DFT results

According to HSE06-D3(BJ)//r²SCAN+rVV10, the reaction Zr(OCH3)2* + F* + Si(CH3)3(OCH3)(g) → Zr(OCH3)3* + SiF(CH3)3(g) at a top Zr atom (originally bonded to 6 F) on non-crystalline ZrF4 (surface area of 1.39 nm² per cell) (remark: not checked against measurements; a state may be metastable; one site of one small amorphous model) has a reaction energy of the ligand's uptake of -0.21 eV. At the optB88-vdW//rev-vdW-DF2 level, the reaction chd* → cyclo[CH2CHCHCHCHCH]* + H* on Rh(111) precovered with 1.9 (Cp) per nm² (1.57 nm² cell, chd: 1,3-cyclohexadiene) (remark: the same calculation in rev-vdW-DF2 missed its lab check on clean surfaces' barriers) shows an activation energy from the adsorbed reactant of 0.44 eV. According to r²SCAN+rVV10, the band of the rock of CH3 bonded to C (mixed with the rock of CH2 bonded to C and N; the highest in wavenumber of 3 such; one mode per cell) at the reacting site after the step O-H* + SiMe3(NEt2) → O-SiMe2(NEt2)* + CH4 on SiO2(101) (α-cristobalite, 4.9 single silanols/nm²) (in-plane cell area of 1.6 nm²) (remark: such values missed their lab check in r2SCAN+rVV10; the product may have lower forms) has a harmonic frequency ω of 1208 1/cm. At the r²SCAN+rVV10 level, a single Cu adatom on bare C54-TiSi2(001) (remark: this method missed its lab check on metal adatoms; a lower site may have been missed; the adatom is metastable, as it's lower once it enters or rearranges the surface; the thin slab distorts; the surface is metastable, as it has a lower form) shows an energy change on adsorbing an isolated atom on the surface (negative if bound) of -4.383 eV.